Computed values

Compound & Space group & Method & Result \\
\hline
Ni$_2$CuSn & #225 & SevenNet-l3i5 (machine-learned potential) & elastic constant C11 147.6 GPa; elastic constant C12 161.3 GPa; elastic constant C44 69.83 GPa \\
ordered ZrSi$_{0.5}$Ge$_{0.5}$ & #31 & PET-MAD-S 1.6 (machine-learned potential) & volume 18.2 Å³/atom \\